Computed values

atomic O adsorbed on bare Si0.5Ge0.5(100), with buckled dimers (p(2×2)), θ = 0.82 nm⁻² by r2SCAN+rVV10 (remark: this method missed its lab check; one random arrangement of the alloy; a bond of the surface opens) => electronic adsorption energy ΔE_ads, exothermic negative -6.67 eV, energy of adsorption from half an isolated O2 molecule -3.83 eV
MoH2Cp2 adsorbed on Si-terminated tetragonal MoSi2(112) precovered with 15.7 Si per nm², 1.65 nm² cell by RPBE//rev-vdW-DF2 (remark: the same calculation in rev-vdW-DF2 missed its lab check on clean surfaces; the surface itself rearranges; the layer rearranges into a lower form than its reference; an adsorbed state may be short-lived; the search may have missed a lower arrangement of the layer; the layer is metastable) => adsorbate binding energy (negative = attractive) -0.62 eV
atomic Cl adsorbed on Si-terminated C54-TiSi2(111) precovered with 4.4 CH3CH(CH3)O per nm², 1.36 nm² surface supercell by RPBE//rev-vdW-DF2 (remark: the same calculation in rev-vdW-DF2 missed its lab check on clean surfaces; the surface itself rearranges; the layer has a lower arrangement that the search missed; the search may have missed a lower arrangement of the layer) => adsorbate binding energy (negative = attractive) -2.55 eV, change in adsorption energy relative to the clean surface (positive = weaker binding) 0.32 eV
C2H4 on N/Ti-terminated TiN(100) by rev-vdW-DF2 (remark: this method missed its lab check) => adsorbate binding energy (negative = attractive) -0.44 eV, E_f (vs. CH4(g), H2(g)) 1.92 eV
SiCl4 adsorbed on fluorinated α-Al2O3(0001), with 5.1 terminal F and 5.1 bridging F per nm², coverage 0.73 per nm², intact by RPBE-D3//r2SCAN+rVV10 (remark: not checked against measurements) => electronic adsorption energy ΔE_ads, exothermic negative -0.22 eV
MoBr4 adsorbed on the Mo(321) surface by optB88-vdW//rev-vdW-DF2 (remark: the same calculation in rev-vdW-DF2 missed its lab check) => adsorbate binding energy (negative = attractive) -6.47 eV, ΔEf (vs. Mo(s), HBr(g), H2(g)) -7.63 eV
atomic H adsorbed on aminated monoclinic HfO2(001), with 3.8 bridging NH2 and 3.8 bridging OH per nm², coverage 0.95 per nm² by RPBE-D3//r2SCAN+rVV10 (remark: not checked against measurements; a self-trapped state could be lower; the gap nearly closes, so it's sensitive to the cell and method; the surface is metastable, as it has a lower form; a bond of the surface opens) => electronic adsorption energy ΔE_ads, exothermic negative -0.69 eV, energy of adsorption from half an isolated H2 molecule 1.60 eV
CO on the Co/Si-terminated CoSi(100) surface at an initial Si adatom coverage of 13.7 nm⁻², 1.17 nm² surface supercell by RPBE//rev-vdW-DF2 (remark: the same calculation in rev-vdW-DF2 missed its lab check on clean surfaces; an adsorbed state may be short-lived) => adsorbate binding energy (negative = attractive) -0.15 eV, change in adsorption energy relative to the clean surface (positive = weaker binding) 1.57 eV